First-principles data

formula	case	theory	remark	result
loss of one H atom from adsorbed NHN to the Mo(110) surface, leaving N2* and H*	-	r2SCAN+rVV10//rev-vdW-DF2	not checked against measurements	reaction energy with each species adsorbed separately -0.46 eV
dissociation of adsorbed CH2CH to adsorbed CH2 and CH on Si-terminated TiSi(210) (lattice constants b < c < a)	-	r2SCAN+rVV10//rev-vdW-DF2	not checked against measurements	reaction energy with each species adsorbed separately 0.08 eV
the reaction Cu(CH3C(O)CHC(CH2)O)* → Cu* + CH3C(O)CHC(CH2)O* on Cu(111)	-	optB88-vdW//rev-vdW-DF2	this method puts whole depositions too far uphill	reaction energy with each species adsorbed separately 0.44 eV
reaction CoCl* → Co* + Cl* on the Co/Si-terminated CoSi(100) surface	-	rev-vdW-DF2	this method puts whole depositions too far uphill	reaction energy with each species adsorbed separately 0.78 eV
dissociation of adsorbed P2 into 2 P adatoms on the Al-terminated Al3Ti(110) surface	-	rev-vdW-DF2	not checked against measurements	reaction energy with each species adsorbed separately 0.19 eV
loss of one H atom from adsorbed CH2CHO to the Ir(111) surface, leaving CH2CO* and H*	-	optB88-vdW//rev-vdW-DF2	not checked against measurements	reaction energy with each species adsorbed separately -0.32 eV
reaction Ir(Me-amd)* → Ir(CH3NC(CH3)NCH2)* + H* on Al/Ir-terminated IrAl(110)	Me-amd: N,N'-dimethylacetamidinate	rev-vdW-DF2	this method puts whole depositions too far uphill	reaction energy with each species adsorbed separately -0.33 eV
fluorine-passivated Si(100)-2×1 surface with one fluorine atom on each dimer atom	etch step (*O)2(*SiF)SiF + F2(g) → (*O)2SiF2 + *SiF2 (F2 breaking the Si-Si dimer bond; O inserted in two of its back bonds), 1.18 nm² cell	rev-vdW-DF2//r2SCAN+rVV10	not checked against measurements	reaction energy from separated reactants to product -8.46 eV
reaction Ru(dmpd)2* → Ru(dmpd)* + dmpd* on Ru(0001)	dmpd: 2,4-dimethylpentadienyl	rev-vdW-DF2	this method puts whole depositions too far uphill	reaction energy with each species adsorbed separately -3.36 eV
amorphous Si2N2O with 1.7 NH2, 3.4 OH and 3.4 NH per nm²	reaction O-H* + SiHCl3 → O-SiHCl2* + HCl, 1.18 nm² cell	r2SCAN+rVV10	not checked against measurements; its edge-sharing tetrahedra may be unusually reactive; one patch of a glass that a learned potential made; the adsorbed by-product has given its proton to another atom; the slab has a lower form	adsorbed-product state energy with respect to the isolated reactants -1.37 eV; energy required to desorb the gaseous product 0.81 eV
SiHBr* decomposition to SiBr* + H* on the Si termination of C49-TiSi2(021) in the a < c < b cell setting	-	RPBE//rev-vdW-DF2	not checked against measurements	reaction energy with each species adsorbed separately -0.44 eV
amorphous HfO2 with 6.7 OH/nm²	reaction O-H* + Hf(NMe2)4 → O-Hf(NMe2)3* + HNMe2 (Hf(NMe2)4 = tetrakis(dimethylamido)hafnium) at a full inhibitor layer of methanesulfonic acid (bound by MeSO3H + OH* → CH3SO3* + H2O; 4.2 per nm²), less one molecule per cell,, 1.19 nm² cell	HSE06-D3(BJ)//r2SCAN+rVV10	not checked against measurements; one patch of a glass that a learned potential made; the reference layer relaxed to a lower form	adsorbed-product state energy with respect to the isolated reactants -0.60 eV
SiOCH model surface of methylated a-SiO2 (2.8 Si-CH3/nm², 1.4 OH/nm²)	reaction C-H* + RuO4 → C-(RuO4·H)* at a full inhibitor layer of octylphosphonic acid (bound by OctPO3H2 + OH* → PC8H18O3* + H2O; 0.7 per nm²), 1.45 nm² cell	rev-vdW-DF2//r2SCAN+rVV10	not checked against measurements; one patch of a glass that a learned potential made; the slab may have a lower form	adsorbed-product state energy with respect to the isolated reactants -0.72 eV
the reaction SiH4* + Cl* → SiH3* + HCl* on Ni-terminated δ-Ni2Si(100) (axes b < a < c)	-	rev-vdW-DF2	not checked against measurements	reaction energy with each species adsorbed separately 0.63 eV
elementary step CCCC_ad → 2 C2_ad on Si-terminated Mo3Si(110)	-	optB88-vdW//rev-vdW-DF2	not checked against measurements	reaction energy with each species adsorbed separately -0.18 eV
amorphous Al2O3 with 7.2 OH/nm²	reaction benzotriazole → C6H4N3* + H* (by N-H scission), 1.11 nm² cell	r2SCAN+rVV10	not checked against measurements; one patch of a glass that a learned potential made; other bonds change too; the slab has a lower form	adsorbed-product state energy with respect to the isolated reactants -1.11 eV
the reaction CH4* → CH3* + H* on Rh(211)	-	r2SCAN+rVV10//rev-vdW-DF2	not checked against measurements; the slab's lower magnetic state isn't used	reaction energy with each species adsorbed separately -0.37 eV
reaction MoH* → Mo* + H* on Mo/N-terminated β-Mo2N(001)	-	r2SCAN+rVV10//rev-vdW-DF2	this method puts whole depositions too far uphill	reaction energy with each species adsorbed separately 0.31 eV
otherwise Cl-passivated Ge(001)-2×1 surface	reaction SiCl2(g) → SiCl2* (addition to dangling bonds; the Si atom bridges the two sites) at the two atoms of one dimer (bare Ge and bare Ge), 2.56 nm² cell	HSE06-D3(BJ)//r2SCAN+rVV10	not checked against measurements	reaction energy relative to the separated reactants -2.20 eV
bare Pt(111)	reaction Hf(NMe2)4 → C8H23HfN4* + H* (by C-H scission; Hf(NMe2)4 = tetrakis(dimethylamido)hafnium) at a full inhibitor layer of butanethiol (bound by BuSH → C4H9S* + ½ H2; 5.4 per nm²), less one molecule per cell,, 1.67 nm² cell	optB88-vdW//r2SCAN+rVV10	not checked against measurements; a product has no bond to the surface, and might desorb	adsorbed-product state energy with respect to the isolated reactants 0.19 eV
amorphous Ta2O5 with 4.7 OH/nm²	reaction O-H* + SiMe2(NMe2)2 → O-SiMe2(NMe2)* + HNMe2 (SiMe2(NMe2)2 = bis(dimethylamino)dimethylsilane), 1.27 nm² cell	ωB97M-V//r2SCAN+rVV10	not checked against measurements; one patch of a glass that a learned potential made; the slab has a lower form	adsorbed-product state energy with respect to the isolated reactants -2.00 eV; ΔE, separated reactants → separated products -1.19 eV; overall reaction energy, separated reactants to separated products (annealed surface) -1.62 eV; energy required to desorb the gaseous product 0.82 eV
elementary step CNH2* → NH2* + C* on NbSi2(10-12) with Si termination	-	r2SCAN+rVV10//rev-vdW-DF2	not checked against measurements; the surface itself rearranges	reaction energy with each species adsorbed separately -0.78 eV
the reaction Mo((CH3)3CN)* → Mo* + (CH3)3CN* on Si-terminated Mo5Si3(110)	-	rev-vdW-DF2	this method puts whole depositions too far uphill	reaction energy with each species adsorbed separately 0.39 eV
the reaction SiClCH3* → CH3* + SiCl* on Si-terminated MnP-type RhSi(011) (axes b < a < c)	-	optB88-vdW//rev-vdW-DF2	not checked against measurements	reaction energy with each species adsorbed separately 0.11 eV